{"formula": "CaMgSe₂", "sg": "#123", "xc": "GGA-PBEsol", "Θ_D (elastic) [K]": 354.4}
{"formula": "AlLaLi₂O₄", "sg": "#121", "xc": "optB88-vdW", "Θ_D (elastic) [K]": 513.7}
{"formula": "BCa₃O₃Sb", "sg": "#194", "xc": "GGA-PBEsol", "Θ_D (elastic) [K]": 445.2}
{"formula": "CoFeInV", "sg": "#216", "xc": "r²SCAN", "remark": "not the ground state; doubtful", "Θ_D (elastic) [K]": 307.4}
{"formula": "Mo₄TaW₃", "sg": "#47", "xc": "HSE12s", "Θ_D (elastic) [K]": 425.5}
{"formula": "LaSbScTe", "sg": "#160", "xc": "GGA-PBEsol", "Θ_D (elastic) [K]": 248.7}
{"formula": "BaBi₂HfO₈", "sg": "#12", "xc": "GGA-PBEsol", "Θ_D (elastic) [K]": 286.1}
{"formula": "CdB2O4", "sg": "Cccm", "xc": "B3LYP", "Θ_D (elastic) [K]": 485.0}
{"formula": "In₂PdZr", "sg": "#123", "xc": "rev-vdW-DF2", "Θ_D (elastic) [K]": 270.0}
{"formula": "MoPd3", "sg": "Pmmn", "xc": "r²SCAN", "Θ_D (elastic) [K]": 361.4}
{"formula": "Sc2ZnSiO6", "sg": "R3", "xc": "GGA-PBEsol", "Θ_D (elastic) [K]": 603.0}
{"formula": "AgPt", "sg": "#129", "xc": "GGA-PBEsol", "Θ_D (elastic) [K]": 259.1}
{"formula": "AgLiSb₂Sr₂", "sg": "#187", "xc": "GGA-PBEsol", "Θ_D (elastic) [K]": 259.6}
{"formula": "CaS2", "sg": "I4/mcm", "xc": "r²SCAN", "Θ_D (elastic) [K]": 446.0}
{"formula": "Ba₂FeO₃", "sg": "#71", "xc": "HISS", "remark": "doubtful: it relaxed to a cell whose proportions differ from the given one's by over 8%", "Θ_D (elastic) [K]": 339.3}
{"formula": "AlCaCu", "sg": "#139", "xc": "PET-OMat-S (machine-learned potential)", "Θ_D (elastic) [K]": 338.0}